{"formula": "Ca₅MgS₆", "sg": "C2/m", "xc": "HSE06 hybrid DFT", "theoretical band gap Eg [eV]": 3.54}
{"formula": "Mg₂Hg₄S₂TeSe₃", "sg": "P1", "xc": "HSE06 hybrid DFT", "elastic-constant Debye temperature TD [K]": 179.6}